{"compound": "Pd5PbAs", "space_group": "P4/mmm", "system": "-2.4% biaxial strain in the (001) plane", "method": "r²SCAN", "remark": "doubtful", "DOS near E_F (about ±0.2 eV) [states/eV per atom]": 0.329, "energy difference ΔE with respect to the unstrained lattice [meV per atom]": 12.47}
{"compound": "Ta4Pd3Pt", "space_group": "Fmm2", "method": "SOGGA", "DOS near E_F (about ±0.2 eV) [states/eV per atom]": 0.907}
{"compound": "VFeCoAg", "space_group": "Pmmm", "method": "PBEsol+SOC", "remark": "doubtful", "DOS near E_F (about ±0.2 eV) [states/eV per atom]": 0.856, "maximum spin magnetic moment on a single atom [Bohr magnetons]": 1.748, "maximum on-site orbital magnetic moment (absolute value) [Bohr magnetons]": 0.050}
{"compound": "U2Zr", "space_group": "P6/mmm", "method": "HSE", "DOS near E_F (about ±0.2 eV) [states/eV per atom]": 1.072, "mean carrier speed at the Fermi energy [10⁵ m/s]": 3.185}
{"compound": "hexagonal tungsten carbide", "space_group": "P-6m2", "system": "+3% uniaxial deformation along [11-20], cell otherwise fixed", "method": "LAK", "DOS near E_F (about ±0.2 eV) [states/eV per atom]": 0.125}
{"compound": "silicon diselenide (SiSe2)", "space_group": "P6_3/mmc", "method": "rev-vdW-DF2", "remark": "doubtful", "DOS near E_F (about ±0.2 eV) [states/eV per atom]": 0.433}
{"compound": "Ta5C3Sb2", "space_group": "R-3m", "method": "r2SCAN+SOC", "DOS near E_F (about ±0.2 eV) [states/eV per atom]": 0.497}
{"compound": "nickel digermanide (NiGe2)", "space_group": "C2/m", "system": "+3% axial strain in the [100] direction", "method": "GGA-PBEsol", "DOS near E_F (about ±0.2 eV) [states/eV per atom]": 0.373, "energy difference ΔE with respect to the unstrained lattice [meV per atom]": 5.546, "applied uniaxial stress (σ > 0 for tension) [GPa]": 3.814}
{"compound": "AuIn2SnBi", "space_group": "P3m1", "system": "-1.5% biaxial strain parallel to (0001)", "method": "GGA-PBEsol", "DOS near E_F (about ±0.2 eV) [states/eV per atom]": 0.513, "energy difference ΔE with respect to the unstrained lattice [meV per atom]": 2.146, "average in-plane stress (tensile positive) [GPa]": -0.767}
{"compound": "IrCoZn6", "space_group": "Pmm2", "method": "r²SCAN", "DOS near E_F (about ±0.2 eV) [states/eV per atom]": 0.431, "G_H [GPa]": 50.90, "polycrystalline Young's modulus (Hill) [GPa]": 137.0, "isotropic Poisson ratio (VRH)": 0.346, "longitudinal acoustic velocity (polycrystalline average) [km s⁻¹]": 4.603, "shear sound speed (polycrystalline) [km s⁻¹]": 2.234}
{"compound": "Sc5Sn4", "space_group": "C2/m", "method": "r²SCAN", "DOS near E_F (about ±0.2 eV) [states/eV per atom]": 0.647, "G_H [GPa]": 40.87, "polycrystalline Young's modulus (Hill) [GPa]": 103.1, "isotropic Poisson ratio (VRH)": 0.262, "longitudinal acoustic velocity (polycrystalline average) [km s⁻¹]": 4.746, "shear sound speed (polycrystalline) [km s⁻¹]": 2.697}
{"compound": "Hf4TiC5", "space_group": "R-3m", "system": "using the Ta4TiC5 cell parameters", "method": "HSE", "DOS near E_F (about ±0.2 eV) [states/eV per atom]": 0.101}